At the vdW-DF-cx level, monoclinic Nb2CN (C2/m) shows a near-Fermi-level density of states (DOS, window half-width ≈ 0.2 eV) of 0.357 states/eV per atom.
According to DFT (PBE), PdCuAuSn (F-43m) (at 5 GPa) has a near-Fermi-level density of states (DOS, window half-width ≈ 0.2 eV) of 0.380 states/eV per atom and an avg. Fermi velocity v_F of 8.738 10⁵ m/s.
According to DFT (PBEsol), Hf2Ti2C3N (R-3m) (+2% biaxial strain in the (0001) plane, other dimensions held) has a near-Fermi-level density of states (DOS, window half-width ≈ 0.2 eV) of 0.153 states/eV per atom, a strain energy of 16.84 meV/atom and an average in-plane normal stress (+ tensile, − compressive) of 12.01 GPa.
At the r2SCAN meta-GGA level, rhombohedral Fe4Pt (R-3m) shows a near-Fermi-level density of states (DOS, window half-width ≈ 0.2 eV) of 0.495 states/eV per atom, a spin polarization ratio near the Fermi energy of -49.54 % and a maximum spin magnetic moment on a single atom of 2.984 μ_B.
According to WC, orthorhombic WVO4 (Cmmm) (uniaxially strained by -2.4% along [100]) has a near-Fermi-level density of states (DOS, window half-width ≈ 0.2 eV) of 0.517 states/eV per atom, a spin polarization ratio near the Fermi energy of 49.12 %, a maximum spin magnetic moment on a single atom of 1.530 μ_B, a strain energy of 10.30 meV/atom and a longitudinal stress in uniaxial tension (+) or compression (−) of -12.73 GPa.
At the DFT-LDA level, WSnS2Se2 (P-6m2) shows a near-Fermi-level density of states (DOS, window half-width ≈ 0.2 eV) of 0.293 states/eV per atom.
According to rSCAN, orthorhombic PtIrAlAs (Pmn21) has a near-Fermi-level density of states (DOS, window half-width ≈ 0.2 eV) of 0.229 states/eV per atom.
At the RPBE level, GaAlNAs (P3m1) (-2.4% biaxial strain in the (0001) plane, other dimensions held) shows a near-Fermi-level density of states (DOS, window half-width ≈ 0.2 eV) of 0.142 states/eV per atom.
At the DFT (PBE) level, L12 trinickel silicide (remark: doubtful) shows a near-Fermi-level density of states (DOS, window half-width ≈ 0.2 eV) of 0.474 states/eV per atom.
At the AM05 level, hexagonal technetium mononitride (P63/mmc) shows a near-Fermi-level density of states (DOS, window half-width ≈ 0.2 eV) of 0.650 states/eV per atom and an avg. Fermi velocity v_F of 5.484 10⁵ m/s.
According to DFT-LDA, trigonal HfSi3C3Sn (P3m1) has a near-Fermi-level density of states (DOS, window half-width ≈ 0.2 eV) of 0.342 states/eV per atom.
According to DFT (PBE), orthorhombic PtCoCuAl (Pmmm) (9 GPa) has a near-Fermi-level density of states (DOS, window half-width ≈ 0.2 eV) of 0.764 states/eV per atom, a spin polarization ratio near the Fermi energy of -65.61 % and a maximum spin magnetic moment on a single atom of 0.974 μ_B.